Crystal  Case  Functional  Remark  Result
bilayer of GaSe-type GaInS2 (S-Ga-In-S from the bottom) on GaSe-type GaInS2 (S-In-Ga-S from the bottom) in AbbA AbbA stacking  site order: bottom to top, uppercase = anion  optB86b-vdW  not checked against measurements  sliding energy measured from the AbbA BccB registry 79.08 meV per unit cell; interlayer distance between facing atomic planes 3.734 Å
parallel bilayer of GaS in AbbA AbbA stacking  εxx = εyy = -2%, atomic planes listed from the bottom, A/B/C for anions and a/b/c for cations  optB86b-vdW  not checked against measurements  sliding energy measured from the AbbA BccB registry 59.38 meV per unit cell; interlayer distance between facing atomic planes 3.719 Å
parallel bilayer of GaSe-type AlSe on GaSe in AbbA CaaC stacking  bottom-up stacking notation, uppercase anions, strained into a commensurate 1×1 cell  HSE06-D3(BJ) on r²SCAN+rVV10 geometries  not checked against measurements; sensitive to the layer spacing, which this method didn't relax  sliding energy measured from the AbbA BccB registry -0.61 meV per unit cell
bilayer of GaSe-type Ga2SSe (Se-Ga-Ga-S from the bottom) on GaSe-type Ga2SSe (S-Ga-Ga-Se from the bottom) in AbbA AbbA stacking  site order: bottom to top, uppercase = anion  optB86b-vdW  not checked against measurements; sensitive to the choice of valence shells  sliding energy measured from the AbbA BccB registry 63.88 meV per unit cell; interlayer distance between facing atomic planes 3.839 Å
bilayer of GaSe-type GaInS2 (S-Ga-In-S from the bottom) on GaSe in AbbA CaaC stacking  bottom-up stacking notation, uppercase anions, strained into a commensurate 1×1 cell  HSE06-D3(BJ) on r²SCAN+rVV10 geometries  not checked against measurements; sensitive to the layer spacing, which this method didn't relax  sliding energy measured from the AbbA BccB registry 0.97 meV per unit cell
a bilayer of GaSe-type Ga2SSe (S-Ga-Ga-Se from the bottom) on GaSe in AbbA CaaC stacking  sites lettered from the bottom, anions in capitals, strained to a common lattice  HSE06-D3(BJ) on r²SCAN+rVV10 geometries  not checked against measurements; sensitive to the layer spacing, which this method didn't relax  sliding energy measured from the AbbA BccB registry 2.16 meV per unit cell
bilayer of GaSe-type In2SeTe (Se-In-In-Te from the bottom) on GaSe-type In2SeTe (Te-In-In-Se from the bottom) midway between AbbA BccB and AbbA CaaC stacking  site order: bottom to top, uppercase = anion  rev-vdW-DF2  not checked against measurements; sensitive to the choice of valence shells  sliding energy measured from the AbbA BccB registry 25.93 meV per unit cell; interlayer distance between facing atomic planes 3.091 Å
a parallel bilayer of GaSe-type AlSe midway between AbbA BccB and AbbA CaaC stacking  sites lettered from the bottom, anions in capitals  optB86b-vdW  not checked against measurements; sensitive to the choice of valence shells  sliding energy measured from the AbbA BccB registry 13.25 meV per unit cell; interlayer distance between facing atomic planes 3.379 Å
bilayer of GaSe-type Ga2SeTe (Te-Ga-Ga-Se from the bottom) on GaSe-type Ga2SeTe (Se-Ga-Ga-Te from the bottom) in AbbA AbbA stacking  site order: bottom to top, uppercase = anion  rev-vdW-DF2  not checked against measurements; sensitive to the choice of valence shells  sliding energy measured from the AbbA BccB registry 78.88 meV per unit cell; interlayer distance between facing atomic planes 4.189 Å
a parallel bilayer of GaSe in AbbA AbbA stacking  at +4% biaxial strain, sites lettered from the bottom, anions in capitals  optB86b-vdW  not checked against measurements; sensitive to the choice of valence shells  sliding energy measured from the AbbA BccB registry 86.79 meV per unit cell; interlayer distance between facing atomic planes 3.867 Å